DFT-HSE06 run on RbKSb2S4 (C2), (100) facet, 15.2 Å film finished: conduction band minimum below the vacuum level = 2.53 eV
DFT-PBEsol run on K2HSBr (P2_1/m), (010) facet, 12.0 Å film finished: conduction band minimum below the vacuum level = 1.76 eV
TASK run on LiCaCoH6 (F-43m), (110) surface, 4.7 Å film finished: conduction band minimum below the vacuum level = 1.62 eV
DFT-HSE06 run on FeCr2Se4 (C2/m), (010) facet, 9.0 Å film finished: conduction band minimum below the vacuum level = 4.91 eV
DFT-r2SCAN run on Tl2PtCl5Br (I4mm), (100) facet, 10.4 Å film finished: conduction band minimum below the vacuum level = 5.39 eV
DFT-HSE06 run on Ba2Se3 (P-1), (001) surface, 6.5 Å film finished: conduction band minimum below the vacuum level = 1.89 eV
N12 run on CsBr (caesium bromide), (10-10) thin film, about 13 Å thick finished: conduction band minimum below the vacuum level = 1.06 eV
HISS run on BaZnTiSe4 (P4/nbm), (100) facet, 4.1 Å film finished: conduction band minimum below the vacuum level = 3.13 eV
HSE06+D3(BJ) run on W2Mo3S5Se5 (Cm), 2D form, 1 layer (remark: doubtful) finished: conduction band minimum below the vacuum level = 3.94 eV
DFT-HSE06 run on Zn2NBr (Pna21), (100) surface, 15.5 Å film finished: conduction band minimum below the vacuum level = 3.64 eV
HSE06+D3 run on Pd2S3 (Pmmn), sheet, 2 layers finished: conduction band minimum below the vacuum level = 4.35 eV
HISS+SOC run on Cs2AgCuBr6 (I4/mmm), (100) facet, 7.4 Å film finished: conduction band minimum below the vacuum level = 5.69 eV